DFT results

Q: What does r2SCAN+rVV10 give for La6Sb3TeSe2 in C2/m?
A: The lanthanum 5d occupation number per atom is 2.1, the lanthanum 4f occupation number per atom is 0.2, the mean energy of the filled lanthanum 4f states measured from the Fermi level is -2.07 eV, the antimony 5s occupation number per atom is 1.5, the mean energy of the filled antimony 5s states measured from the Fermi level is -9.23 eV and the antimony 5p occupation number per atom is 3.7.

Task: estimate the r²SCAN result for Sr2Pd4In3Bi in P-4m2.
Answer: bismuth 6s occupation number per atom 1.7, mean energy of the filled bismuth 6s states measured from the Fermi level -11.25 eV, bismuth 6p occupation number per atom 3.5 and mean energy of the filled bismuth 6p states measured from the Fermi level -3.09 eV

Q: What does r²SCAN give for Mn2Pd6Ag in C2/m?
A: The manganese 3d occupation number per atom is 5.4, the mean energy of the filled manganese 3d states measured from the Fermi level is -3.06 eV, the palladium 4d occupation number per atom is 9.4, the mean energy of the filled palladium 4d states measured from the Fermi level is -2.53 eV, the silver 4d occupation number per atom is 9.8 and the mean energy of the filled silver 4d states measured from the Fermi level is -4.69 eV.

Task: estimate the r2SCAN+rVV10 result for potassium pyruvate (C3H3KO3) in P21/c.
Answer: oxygen 2p occupation number per atom 4.7 and VBM-referenced center of mass of the occupied O 2p partial DOS -3.25 eV

Task: estimate the r²SCAN result for RbZnRhF6 in Imma.
Answer: fluorine 2p occupation number per atom 5.7 and VBM-referenced center of mass of the occupied F 2p partial DOS -4.31 eV

Q: What does r2SCAN+rVV10 give for C8H6Br2Cu2N4 in P21/c?
A: The hydrogen 1s occupation number per atom is 0.6, the VBM-referenced center of mass of the occupied H 1s partial DOS is -7.24 eV, the bromine 4p occupation number per atom is 5.7 and the VBM-referenced center of mass of the occupied Br 4p partial DOS is -2.49 eV.

Task: estimate the r²SCAN result for Ca4RhAu in C2/c.
Answer: rhodium 4d occupation number per atom 9.0, mean energy of the filled rhodium 4d states measured from the Fermi level -1.94 eV, gold 5d occupation number per atom 9.9 and mean energy of the filled gold 5d states measured from the Fermi level -4.81 eV

Task: estimate the r²SCAN result for Cs3AmF7 in Cm.
Answer: fluorine 2p occupation number per atom 5.6 and VBM-referenced center of mass of the occupied F 2p partial DOS -2.47 eV

Q: What does r2SCAN+U give for Cu2InF6 in Pnnm?
A: The copper 3d occupation number per atom is 9.5, the VBM-referenced center of mass of the occupied Cu 3d partial DOS is -2.90 eV, the indium 5s occupation number per atom is 0.4, the VBM-referenced center of mass of the occupied In 5s partial DOS is -8.31 eV, the indium 5p occupation number per atom is 0.5 and the VBM-referenced center of mass of the occupied In 5p partial DOS is -6.79 eV.

Task: estimate the r²SCAN result for LaRh6SiSb3 in P-6m2.
Answer: silicon 3p occupation number per atom 2.6, mean energy of the filled silicon 3p states measured from the Fermi level -4.56 eV, antimony 5s occupation number per atom 1.5, mean energy of the filled antimony 5s states measured from the Fermi level -10.58 eV, antimony 5p occupation number per atom 3.2 and mean energy of the filled antimony 5p states measured from the Fermi level -4.47 eV

Task: estimate the r²SCAN result for V6WCr5 in Cmmm.
Answer: vanadium 3d occupation number per atom 3.9, mean energy of the filled vanadium 3d states measured from the Fermi level -1.60 eV, tungsten 5d occupation number per atom 5.2, mean energy of the filled tungsten 5d states measured from the Fermi level -2.20 eV, chromium 3d occupation number per atom 5.2 and mean energy of the filled chromium 3d states measured from the Fermi level -1.62 eV

Q: What does r²SCAN give for Pd5Pt6Ga in Immm?
A: The gallium 4p occupation number per atom is 2.1 and the mean energy of the filled gallium 4p states measured from the Fermi level is -4.64 eV.

Task: estimate the r²SCAN result for Mg3GaSn2 in Cmmm.
Answer: tin 5p occupation number per atom 3.4 and mean energy of the filled tin 5p states measured from the Fermi level -2.94 eV

Q: What does r2SCAN+rVV10 give for C16H20MnN8O6 in P-1?
A: The manganese 3d occupation number per atom is 5.2, the VBM-referenced center of mass of the occupied Mn 3d partial DOS is -1.94 eV, the carbon 2p occupation number per atom is 2.5, the VBM-referenced center of mass of the occupied C 2p partial DOS is -6.80 eV, the oxygen 2p occupation number per atom is 4.8 and the VBM-referenced center of mass of the occupied O 2p partial DOS is -5.16 eV.

Q: What does r2SCAN+rVV10 give for C16H11ClN2OS2 in P-1?
A: The nitrogen 2p occupation number per atom is 3.3, the VBM-referenced center of mass of the occupied N 2p partial DOS is -3.89 eV, the sulfur 3p occupation number per atom is 3.8, the VBM-referenced center of mass of the occupied S 3p partial DOS is -3.26 eV, the chlorine 3p occupation number per atom is 5.1 and the VBM-referenced center of mass of the occupied Cl 3p partial DOS is -2.94 eV.

Task: estimate the r²SCAN result for Hf2Fe2Si2C in C2/m.
Answer: hafnium 5d occupation number per atom 3.1, mean energy of the filled hafnium 5d states measured from the Fermi level -3.25 eV, iron 3d occupation number per atom 6.9, mean energy of the filled iron 3d states measured from the Fermi level -2.48 eV, silicon 3p occupation number per atom 3.0 and mean energy of the filled silicon 3p states measured from the Fermi level -4.17 eV